According to RPBE//rev-vdW-DF2, the reaction Ru(CH3C(O)CC(CH3)O)(acac)* → Ru(acac)* + CH3C(O)CC(CH3)O* on Ru/Si-terminated CsCl-type RuSi(110) (acac: acetylacetonate) (remark: this method puts whole depositions too far uphill) has a ΔE of reaction with adsorbates at infinite separation of -1.29 eV. According to r2SCAN+rVV10//rev-vdW-DF2, the conversion of AlF* + H* to Al* + HF* over the ruthenium (0001) surface (remark: this method puts whole depositions too far uphill) has a ΔE of reaction with adsorbates at infinite separation of 2.57 eV. At the RPBE//rev-vdW-DF2 level, the surface reaction Mo(CH₃)I₃_ads → MoI₃_ads + CH₃_ads over Mo(110) (remark: this method puts whole depositions too far uphill; a bond is so stretched that an adsorbate may be little more than its pieces) shows a ΔE of reaction with adsorbates at infinite separation of -0.55 eV. At the r2SCAN+rVV10//rev-vdW-DF2 level, cleavage of chlorine from surface-bound SiCl₂N(CH₃)₂, with SiClN(CH₃)₂ and Cl both staying adsorbed, on tetragonal WSi₂(112) terminated by silicon (remark: not checked against measurements) shows a ΔE of reaction with adsorbates at infinite separation of -0.09 eV. According to HSE06-D3(BJ)//r2SCAN+rVV10, the reaction [C5H9O2]* + MoCl5 → Cl* + [C5H9O2]MoCl4 at a full inhibitor layer of pivalic acid (bound by tBuCOOH + OH* → C5H9O2* + H2O; 2.8 per nm²), less one molecule per cell, on amorphous SiO₂ with 4.1 OH per 100 Å² of surface (lateral cell area: 1.45 nm²) (remark: not checked against measurements; one patch of a glass that a learned potential made; the slab has a lower form) has an energy change of reaction from isolated reactants to adsorbed products of -0.40 eV and a reaction energy to the fully separated products, referenced to the separated reactants of 0.09 eV. At the rev-vdW-DF2//r2SCAN+rVV10 level, the reaction HfCl4 → HfCl3* + Cl* at a full inhibitor layer of butyl(dimethylamino)dimethylsilane (bound by SiMe2(nBu)(NMe2) → SiC8H20N* + ½ H2; 1.3 per nm²) on bare copper(111) (lateral cell area: 1.48 nm²) (remark: not checked against measurements) shows an energy change of reaction from isolated reactants to adsorbed products of -0.49 eV. At the ωB97M-V//r2SCAN+rVV10 level, the reaction SiHCl(g) → SiHCl* (addition to dangling bonds; the Si atom bridges the two sites) at two neighbouring top atoms (bare C and bare C) on otherwise H-covered 4H-SiC(000-1) (0.98 nm² cell) (remark: not checked against measurements) shows an energy change on going from the separated reactants to the product of -5.06 eV. At the r2SCAN+rVV10//rev-vdW-DF2 level, the reaction C2H5* → CH3CH* + H* on Sc/Si-terminated ScSi(010) (axes c < a < b) (remark: not checked against measurements) shows a ΔE of reaction with adsorbates at infinite separation of 0.98 eV. According to rev-vdW-DF2, the fragmentation of adsorbed CH₃C(CH₂)NCCH₂ into CH₃C(CH₂)N and CH₂C adspecies on Si-terminated NiSi₂(111) (remark: not checked against measurements) has a ΔE of reaction with adsorbates at infinite separation of 0.25 eV. According to r2SCAN+rVV10//rev-vdW-DF2, the elementary step CH₃OH* + * → CH₂OH* + H* on Ir(211) (remark: not checked against measurements) has a ΔE of reaction with adsorbates at infinite separation of -0.92 eV. According to rev-vdW-DF2//r2SCAN+rVV10, the reaction O-H* + MoO2Cl2 → O-MoOCl2(OH)* on amorphous Ta₂O₅ with 4.7 OH per 100 Å² of surface (lateral cell area: 1.27 nm²) (remark: not checked against measurements; one patch of a glass that a learned potential made; other bonds change too; the slab has a lower form) has a reaction energy from the separated reactants to the adsorbed products, with the surface annealed of -1.61 eV. According to HSE06-D3(BJ)//r2SCAN+rVV10, the etch step (*Si)3Si• + BCl3(g) → (*Si)3SiCl + BCl2(g) (the dangling bond taking Cl from BCl3) on H-terminated Si(111) (one H per surface Si atom) (periodic slab with a lateral area of 1.15 nm²) (remark: not checked against measurements) has an E_rxn (non-interacting products minus non-interacting reactants) of 0.82 eV, a reaction energy from separated reactants to adsorbed products of 0.53 eV and a desorption energy of the gas-phase product of 0.29 eV. At the optB88-vdW//r2SCAN+rVV10 level, the reaction HfCl4 → HfCl4* (between the inhibitors) at a full inhibitor layer of acetylacetone (enol) (bound by Hacac → C5H7O2* + ½ H2; 3.4 per nm²), less one molecule per cell, on clean (100) surface of TiN (lateral cell area: 1.78 nm²) (remark: not checked against measurements) shows an energy change of reaction from isolated reactants to adsorbed products of -2.00 eV. According to r2SCAN+rVV10//rev-vdW-DF2, the reaction cyclo[CH(SiCl2)CHCHCHCH]* → (Cp)* + SiCl2* on Co/Si-terminated CoSi2(110) (remark: not checked against measurements) has a ΔE of reaction with adsorbates at infinite separation of 0.36 eV. At the r2SCAN on r2SCAN+rVV10 geometries level, the reaction Si-H + HBr → Si-Br + H2 of one molecule with one Si-H bond in amorphous SiCN:H with a hydrogen content of 39 at.% (simulation cell Si₃₆N₂₂C₂₈H₅₄) (lowest-lying among such bonds considered) (remark: the same calculation in r2SCAN+rVV10 missed its lab check on reaction energies; the glass is a bond-switching model) shows an overall reaction energy from the separated molecule and glass to the reacted glass and gaseous by-product (negative if exothermic) of -0.96 eV. At the rev-vdW-DF2//r2SCAN+rVV10 level, the reaction N-H* + N-HfCl3* → (N)2HfCl2* + HCl (later ligand exchange; following N-H* + HfCl4 → N-HfCl3* + HCl; the grafted Hf is bonded to one N and three NH2 of the surface) on β-phase Si₃N₄(0001) with surface group densities of 6.0 nm⁻² (NH₂) and 6.0 nm⁻² (NH) (1.50 nm² slab cell) (remark: not checked against measurements) shows a ΔE_rxn (separated products) of 1.42 eV, a reaction energy to the adsorbed products, before desorption of 1.02 eV and a product desorption energy of 0.39 eV. At the optB88-vdW//rev-vdW-DF2 level, the reaction Rh(hfac)(CO)2* + O* → Rh(hfac)(CO)* + CO2* on Rh(211) (hfac: hexafluoroacetylacetonate) (remark: this method puts whole depositions too far uphill) shows a ΔE of reaction with adsorbates at infinite separation of 0.23 eV. At the rev-vdW-DF2//r2SCAN+rVV10 level, the reaction [C6H13S]* + Hf(NMe2)4 → NMe2* + [C6H13S]Hf(NMe2)3 (Hf(NMe2)4 = tetrakis(dimethylamido)hafnium) at a full inhibitor layer of hexanethiol (bound by HexSH + OH* → C6H13S* + H2O; 4.2 per nm²) on amorphous HfO₂ with 6.7 OH per 100 Å² of surface (lateral cell area: 1.19 nm²) (remark: not checked against measurements; in the adsorbed product the ligand only bridges to the surface; one patch of a glass that a learned potential made) shows an energy change of reaction from isolated reactants to adsorbed products of 1.55 eV. At the r2SCAN+rVV10 level, the etch step *PtF4 + *F → PtF5(g) (the Pt is an adatom, and takes F from the terrace) on Pt(111) whose terrace holds 3.7 F atoms per nm² (lateral cell area of 1.07 nm²) (remark: not checked against measurements; its electronic state is in doubt) shows an E(adsorbed product, lowest form found) − E(reactant state) of 0.64 eV. At the r2SCAN+rVV10//rev-vdW-DF2 level, the transfer of one bromine atom from adsorbed Al(CH₃CH(CH₂)CH₃)Br₂ to the Al/Sc-terminated Al₃Sc(111) surface leaving adsorbed Al(CH₃CH(CH₂)CH₃)Br (remark: this method puts whole depositions too far uphill) shows a ΔE of reaction with adsorbates at infinite separation of -0.23 eV. According to HSE06-D3(BJ)//r2SCAN+rVV10, the reaction SiH3* → SiH2* + H* (decomposition of an adsorbed fragment; the group's H moves to a surface Si atom that is three or more bonds from its site, and its Si atom bonds to a surface Si atom that is bonded to its site) at the two atoms of one dimer (Si-SiH3 and Si-H) on otherwise clean silicon (001)-2×1 surface with one germanium atom just beneath the site (2.36 nm² slab cell) (remark: not checked against measurements; a bare dimer is flat rather than buckled in some state; its electronic state is in doubt; other bonds change too; the product isn't quite the equation's) has an energy of reaction of 0.85 eV. According to r2SCAN+rVV10, the reaction MoCl5 → MoCl5* (between the inhibitors) at a full inhibitor layer of butylphosphonic acid (bound by BuPO3H2 → PC4H10O3* + H*; 3.8 per nm²) on clean TiSi₂(001) with the C54 structure (lateral cell area: 1.57 nm²) (remark: not checked against measurements; the slab has a lower form) has an energy change of reaction from isolated reactants to adsorbed products of -1.90 eV. According to RPBE//rev-vdW-DF2, the reaction MoF5* + SiCl3* → MoF4* + SiCl3F* on Si-terminated hexagonal MoSi2(10-11) (remark: this method puts whole depositions too far uphill; the surface itself rearranges) has a ΔE of reaction with adsorbates at infinite separation of -0.61 eV. According to r2SCAN+rVV10//rev-vdW-DF2, the reaction NiCp(NO)* → Ni(cyclo[CCHCHCHCH])(NO)* + H* on Ni/Si-terminated NiSi(111) (remark: this method puts whole depositions too far uphill) has a ΔE of reaction with adsorbates at infinite separation of -0.23 eV.